Computed values

We ran HSE06 on the Pt_{Al} defect in wurtzite aluminium nitride (No. 186) (charge +2, spin 1/2, about Cs symmetry, nucleus: Al with 4 N at 1.87 to 1.96 Å, 3.25 Å from the atom with the most spin, mean of 2 alike) (remark: the isotropic part lacks core polarization) and found that its ²⁷Al principal hyperfine constant Aii (smallest in magnitude) is 3.93 MHz, its principal ²⁷Al hyperfine coupling of second-largest magnitude is 4.45 MHz and its principal ²⁷Al hyperfine coupling of largest magnitude is 6.44 MHz.
When the (Zn_{Al} + C_{O}) complex in alpha-aluminium oxide (charge 0, spin 1/2, about C1 symmetry, nucleus: Al with 5 O at 1.87 to 1.98 Å and 1 C at 1.94 Å, 1.94 Å from the atom with the most spin) is calculated with HSE06 (remark: this charge is never the stable one; the isotropic part lacks core polarization), the ²⁷Al principal hyperfine constant Aii (smallest in magnitude) is -36.7 MHz, the principal ²⁷Al hyperfine coupling of second-largest magnitude is -37.5 MHz and the principal ²⁷Al hyperfine coupling of largest magnitude is -38.5 MHz.